First-principles data

compound, system, theory, remark, Ir 4f7/2 core-electron binding energy (CEBE) from E_F on a scale anchored to one measured line [eV], Ir 4f7/2 CLS relative to the substrate component [eV], Ir 4f7/2 BE shift from the substrate line (initial-state part only) [eV], screening component of the substrate-referenced iridium 4f7/2 binding-energy shift [eV]
(2×2) phase of fcc-site O on Ir(111) at 1/4 ML coverage, "surface Ir atom (bonded to O and 9 Ir, and to Zr of the adsorbate; 1.3 Å below the adsorbate-free surface's top heavy atom) beside intact adsorbed Zr(NMe2)4, coverage 0.98 × 10¹⁴ cm⁻²", r²SCAN ΔSCF on r²SCAN+rVV10 geometries, "its lab check passed, but had no case like this", 60.72, -0.09, -0.24, 0.15